DFT results

- α-MoB2 (#191), substitutional Sb impurity at the Mo site, on 1 of 18 sublattice sites: DFT-PBEsol energy of substitution 6.03 eV
- rhombohedral ordered Mg0.4Cd0.6S0.8Te0.2 (#160), (11-20) face, 8.3 Å thin film: DFT-HSE06 electron affinity 3.71 eV
- cubic CaIn5O8 (#216): DFT-r2SCAN cell parameter a 9.276 Å
- RbZn4As3 (P4/mmm), neutral F interstitial, 32-atom cell, from the pure elements: SevenNet-l3i5 (machine-learned potential) ΔE_f -2.42 eV
- monoclinic Ga5AlN3Sb3 (#8), (010) face, 16.7 Å thin film: MACE-MPA-0 (machine-learned potential) surface energy γ 0.19 J/m2
- monoclinic ordered Hg0.375Zn0.625S0.5Te0.5 (#6), neutral Hg self-interstitial, 32-atom simulation cell: DFT-PBEsol computed energy gap between occupied and unoccupied states 0.000 eV
- TaAu4 (I4/mmm): PET-MAD-S 1.6 (machine-learned potential) (remark: without LO-TO splitting) highest phonon wavenumber at q = 0 (without LO–TO splitting) 158 cm-1
- chalcopyrite AgInS2, substitutional Sc impurity at the Ag site, on 1 of 8 sublattice sites: DFT-HSE06 (remark: doubtful: it includes the strain energy of another functional's geometry) energy of substitution -1.01 eV